Computed values

Crystal; Symmetry; Case; Theory; Remark; Result
HfZn3; P4/mmm, no. 123; -; HSE06; doubtful; ⟨vF⟩ 8.057 10⁵ m/s
MoAl; Fd-3m, no. 227; -; r2SCAN+D3(BJ)-ATM; doubtful; ⟨vF⟩ 4.625 10⁵ m/s
La2Au; P-3m1; -; SCAN; doubtful; ⟨vF⟩ 2.335 10⁵ m/s
Y2PdAg; P4/mmm, no. 123; +2% biaxial strain in the (110) plane; HSE06; doubtful; "⟨vF⟩ 6.530 10⁵ m/s; strain energy 6.772 meV atom⁻¹"